{"formula": "bare Ru(0001)", "case": "reaction Hf(NMe2)4 → C8H23HfN4* + H* (by C-H scission; Hf(NMe2)4 = tetrakis(dimethylamido)hafnium) at a full inhibitor layer of methoxytrimethylsilane (bound by SiMe3(OMe) → SiC4H11O* + ½ H2; 2.5 per nm²), 1.57 nm² cell", "xc": "r2SCAN+rVV10", "reacting C-H distance at the transition state [Å]": 1.61, "reacting H-Ru distance at the transition state [Å]": 1.89, "reacting C-Ru distance at the transition state [Å]": 2.77}
{"formula": "Si0.5Ge0.5(100), with OH on each dimer's Si and H on its Ge, on alternate sides of the row", "case": "O atom (in C5H8O2; bonded to C, and to Si of the surface; accepting an H bond from O) of reacted acetylacetone (enol) (inserted into a surface Ge-Si bond), coverage 0.82 per nm²", "xc": "PBEsol ΔSCF on r2SCAN+rVV10 geometries", "remark": "not checked against measurements; one random arrangement of the alloy; other products may be lower", "shift in oxygen 1s binding energy from that of oxygen bonded to carbon in acetylacetone vapor [eV]": -0.97}
{"formula": "CH3CHCHN(CH3)CH3/θ-CuAl2(001) (Al-terminated)", "xc": "detailed balance with unit sticking on optB88-vdW//rev-vdW-DF2", "remark": "the same calculation in rev-vdW-DF2 missed its lab check on binding energies", "log10 of the thermal desorption rate constant k_des in s⁻¹ at 200 °C": 2.1, "log10 of the thermal desorption rate constant k_des in s⁻¹ at 300 °C": 5.2, "log10 of the thermal desorption rate constant k_des in s⁻¹ at 400 °C": 7.2}
{"formula": "otherwise H-covered Si(001)-2×1", "case": "reaction SiH2CH3* + H* → SiH2* + CH4(g) (elimination from an adsorbed fragment; the group's CH3 leaves with the other site's H) at the two atoms of one dimer (Si-SiH2CH3 and Si-H), 2.36 nm² cell", "xc": "r2SCAN+rVV10", "remark": "not checked against measurements", "best-site reaction energy, products separated [eV]": 1.11}
{"formula": "platinum silicide", "sg": "Pnma, #62", "case": "off-center O_Pt", "xc": "RPBE", "remark": "not checked against measurements; the crystal distorts easily, so it may depend on the cell", "defect formation energy relative to the lowest-energy O site at the Pt-rich limit where a native defect becomes spontaneous [eV]": 0.00, "defect formation energy relative to the lowest-energy O site at the Si-rich limit where a native defect becomes spontaneous [eV]": 0.00, "formation energy above that of the most favorable O site, for chemical potentials at the middle of their allowed range [eV]": 0.00}
{"formula": "monoclinic HfO2(010) sandwiched between TiN(001) electrodes with an excess of 3.7 O atoms/nm²", "case": "Hf atom (bonded to 5 O at 1.97 to 2.29 Å and 1 F at 2.10 Å; bonded to the added F; 3.0 Å into the monoclinic HfO2(010) from the electrode's outer plane) at interstitial F (2.6 Å into the monoclinic HfO2(010) from the electrode's outer plane) in a stack", "xc": "PBEsol ΔSCF on r2SCAN geometries", "remark": "atoms' shifts narrowly missed their lab check; one small model of the interface; includes a wider rearrangement of the stack; the oxide's binding energies are probably too high", "Hf 4f binding energy relative to gas-phase HfF4 (solid referenced to the Fermi level, gas to the vacuum level) [eV]": -8.44}
{"formula": "theta-tantalum mononitride", "case": "vacancy–zinc complex (VTa–ZnTa), in the lowest-lying minimum on its diffusion path", "xc": "RPBE", "remark": "not checked against measurements", "defect relaxation volume [Å3]": -3.7, "site-projected magnetic moment at the solute, μ_solute [μB]": 0.0, "difference in total spin moment between the defective and perfect supercells, M(defect) − M(perfect) [μB]": 0.0}
{"formula": "the reaction Mo((CH3)3CN)2* → Mo(CH3C(CH2)(CH3)N)((CH3)3CN)* + H* on Mo(111)", "xc": "harmonic transition-state theory on RPBE//rev-vdW-DF2", "log10 k_fwd (s⁻¹) at 200 °C": 5.7, "log10 k_fwd (s⁻¹) at 300 °C": 7.0, "log10 k_fwd (s⁻¹) at 400 °C": 7.9, "lg(k_rev/s⁻¹) at 300 °C, site-normalised, unit coverages": 5.0}
{"formula": "adsorbed SiCl3N(CH3)2 on the Si termination of C49-TiSi2(021) (indexed with a < c < b)", "xc": "detailed balance with unit sticking on optB88-vdW//rev-vdW-DF2", "remark": "the same calculation in rev-vdW-DF2 missed its lab check on binding energies", "log10 of the thermal desorption rate constant k_des in s⁻¹ at 200 °C": 9.8, "log10 of the thermal desorption rate constant k_des in s⁻¹ at 300 °C": 11.1, "log10 of the thermal desorption rate constant k_des in s⁻¹ at 400 °C": 11.9}
{"formula": "bare Au(111)", "case": "ordered monolayer of the thiol C7H8S (R-SH → RS* + ½ H2, R = benzyl), 3.43 molecules per nm², 1 per cell", "xc": "optB88-vdW on rev-vdW-DF2 geometries", "remark": "not checked against measurements; without the metal adatoms that real thiolates bind; without the herringbone reconstruction", "reaction energy per molecule relative to the uncoated surface and gas-phase molecules (negative = favorable) [eV]": -1.05}
{"formula": "CH3CHCH2 on (110)-oriented tetragonal MoSi2 with a mixed Mo/Si terminating layer", "xc": "RPBE//rev-vdW-DF2", "remark": "the same calculation in rev-vdW-DF2 missed its lab check", "binding energy to the surface (negative if bound) [eV]": -0.16, "formation energy relative to CH4(g) and H2(g) [eV]": 2.88}
{"formula": "InGaZnO4 (amorphous, low density, 4.75 g/cm³)", "case": "O atom (bonded to 2 In and 1 Ga at 1.84 to 2.10 Å), pristine structure from quench run 3", "xc": "r²SCAN", "remark": "such values missed their lab check; a learned potential made the glass", "C_Q (e²qQ/h) of ¹⁷O [MHz]": 4.56, "quadrupole asymmetry parameter η": 0.49}